The band of the O-H stretch of OH bonded to two Hf (one mode per cell) at the reacting site before the step O-MoF5* + H2O → O-MoF4(OH)* + HF (earlier: MoF6 binds at O-H and loses F as HF) on hydroxylated m-HfO$_2$($\bar{1}$11) surface (OH coverage: 2.3 nm⁻² terminal, 2.3 nm⁻² bridging) (1.3 nm² cell) was studied in r2SCAN+rVV10 (remark: other bonds also changed, which the equation doesn't show), where its average length of the stretching bonds equals 0.960 Å and its longitudinal interatomic force constant (Cartesian IFC) of the bond equals 50.4 eV/Å².

The band of the O-H stretch of weakly hydrogen-bonded OH bonded to Si (the 2nd highest in wavenumber of 3 such; one mode per cell) at the reacting site after the step Hf-O-H* + TiCl4 → Hf-O-TiCl3* + HCl (earlier: HfCl4 binds at O-H and loses Cl as HCl, then H2O replaces the grafted group's Cl with OH, releasing HCl (three times)) on (101)-oriented alpha-cristobalite SiO$_2$ with 4.9 Q3 Si-OH surface sites per nm² (1.6 nm² cell) was studied in r2SCAN+rVV10 (remark: the product may have lower forms), where its average length of the stretching bonds equals 0.966 Å, its longitudinal interatomic force constant (Cartesian IFC) of the bond equals 47.3 eV/Å² and its H···Cl hydrogen-bond length equals 2.51 Å.

Within PBEsol, the band of the Ge-H stretch of GeH bonded to three Si (one mode per cell) at the reacting site before the step O-H* + SiMe3(NMe2) → O-SiMe3* + HNMe2 on Si$_{0.5}$Ge$_{0.5}$(100) decorated with OH on each dimer's Si atom and H on its Ge atom, zigzag along the row (1.2 nm² cell) (remark: one random arrangement of the alloy) is found to have an average length of the stretching bonds of 1.551 Å.

The band of the N-H stretch of hydrogen-bonded NH2 bonded to Si (the higher in wavenumber of 2 such; one mode per cell) at the reacting site after the step N-Hf(NH2)(NMe2)2* + NH3 → N-Hf(NH2)2(NMe2)* + HNMe2 (earlier: Hf(NMe2)4 binds at N-H and loses NMe2 as HNMe2, then NH3 replaces the grafted group's NMe2 with NH2, releasing HNMe2) on β-Si$_3$N$_4$(0001) functionalized with NH$_2$ at 6.0/nm² and NH at 6.0/nm² (1.5 nm² cell) was studied in PBEsol (remark: another conformer than in r2SCAN+rVV10; the product may have lower forms), where its average length of the stretching bonds equals 1.024 Å.